Computed values

When a manganese dopant on a titanium site (site 1 of 3) in Ti5Si (space group Cmmm, no. 65) (1 out of 30) is calculated with WC, the mean density of states in a window of roughly ±0.4 eV centred on E_F is 1.320 states/eV per atom. We ran r2SCAN+D3(BJ) on Ti substituting for Hf in HfMoGa6 (space group P4/mmm) (1 in 4) and found that its mean density of states in a window of roughly ±0.4 eV centred on E_F is 0.362 states/eV per atom. We ran HSE06 on a neutral Se vacancy (site 3 of 4) in a sheet of Zr3TaSe8 (36-atom cell) and found that its mean density of states in a window of roughly ±0.4 eV centred on E_F is 0.220 states/eV per atom. When a tellurium dopant on a selenium site (site 4 of 4) in TaMo3Se8 (space group P-6m2, no. 187) (1 out of 24) is calculated with GFN1-xTB (tight binding) (remark: doubtful: it relaxed to a cell whose proportions differ from the given one's by over 8%), the mean density of states in a window of roughly ±0.4 eV centred on E_F is 0.328 states/eV per atom. We ran HSE06 on V substituting for Nb in TaNbWCo9 (space group C2) (1 in 4) and found that its mean density of states in a window of roughly ±0.4 eV centred on E_F is 0.444 states/eV per atom. When an iron dopant on a nickel site (4-fold site) in Ca2RhNi3Sb4 (space group C222, no. 21) (1 out of 9) is calculated with r²SCAN, the mean density of states in a window of roughly ±0.4 eV centred on E_F is 0.538 states/eV per atom, the spin polarization P close to the Fermi level is -2.05 %, the total spin magnetic moment of the cell is 3.154 μB and the largest local magnetic moment (spin contribution) is 2.913 μB. We ran HSE06 on a neutral niobium-on-cobalt antisite defect in NbCo4Ni (space group F-43m, no. 216) (simulation box of 24 atoms) and found that its mean density of states in a window of roughly ±0.4 eV centred on E_F is 0.354 states/eV per atom, its spin polarization P close to the Fermi level is -24.95 %, its total spin magnetic moment of the cell is 22.64 μB and its largest local magnetic moment (spin contribution) is 2.062 μB. We ran r²SCAN on Sn substituting for Cu (site 3 of 3) in eta2-AlCu (space group C2/m) (1 in 15) and found that its mean density of states in a window of roughly ±0.4 eV centred on E_F is 0.233 states/eV per atom. When an aluminum dopant on a silicon site in Ge8SiC (space group Imm2, no. 44) (1 out of 5) is calculated with HISS, the mean density of states in a window of roughly ±0.4 eV centred on E_F is 0.079 states/eV per atom. We ran PBEsol on a neutral nitrogen interstitial defect in Ti5NbRu6 (space group Immm, no. 71) (simulation box of 24 atoms) and found that its mean density of states in a window of roughly ±0.4 eV centred on E_F is 0.452 states/eV per atom. We ran PBEsol on a silicon dopant on an antimony site in MgAgAs-type ErNiSb (1 out of 8) and found that its mean density of states in a window of roughly ±0.4 eV centred on E_F is 1.906 states/eV per atom, its spin polarization P close to the Fermi level is -79.48 %, its total spin magnetic moment of the cell is 23.39 μB and its largest local magnetic moment (spin contribution) is 2.679 μB. We ran HSE06 on ZrNi2Al5 (space group C2/m) and found that its mean density of states in a window of roughly ±0.4 eV centred on E_F is 0.200 states/eV per atom. We ran PBEsol on SrRh2Zn2 (space group I4/mmm, no. 139) and found that its mean density of states in a window of roughly ±0.4 eV centred on E_F is 0.607 states/eV per atom. When the neutral zinc vacancy (13-fold site) in HfPdZn4 (space group P4/mmm, no. 123) (simulation box of 24 atoms) is calculated with PBEsol, the mean density of states in a window of roughly ±0.4 eV centred on E_F is 0.504 states/eV per atom. We ran HSE06 on an antimony dopant on a silicon site (site 1 of 5) in CoNi4Si10 (space group C2/m, no. 12) (1 out of 30) and found that its mean density of states in a window of roughly ±0.4 eV centred on E_F is 0.187 states/eV per atom. When MgRh2NiN (space group P4/mmm, no. 123) is calculated with r2SCAN+rVV10, the mean density of states in a window of roughly ±0.4 eV centred on E_F is 0.686 states/eV per atom.